Calculated properties

La4BiTe3 (space group I4/mmm) by r²SCAN+rVV10 -> formation energy -1.72 eV/atom
CeNi6Zn6 (space group Immm) by r²SCAN -> formation energy -0.26 eV/atom